hydroxylated monoclinic HfO2(001), with 7.6 bridging OH per nm², then modified (OH replaced by Br: 0.9 per nm²), recoil ejection of HfBr from the surface, kick along the outward normal to the group HfBr as a whole, which has 6 Hf-O bonds to the surface and whose Hf lies 2.44 Å below the highest atom, 1.06 nm² cell at 0 K, one trajectory after a recoil of 17.0 eV, the departing fragment being the kicked atoms with any ligands that hung on them, less any that have broken away by r2SCAN molecular dynamics (remark: may be off, as the trajectory didn't conserve energy well) => magnetic moment within the departing fragment's atomic spheres (at 149.56 fs) 0.00 μB, magnetic moment within the departing fragment's atomic spheres (at 190.7 fs) 0.00 μB, magnetic moment within the departing fragment's atomic spheres (at 233.14 fs) 0.00 μB, magnetic moment within the departing fragment's atomic spheres (at 281.46 fs) 0.00 μB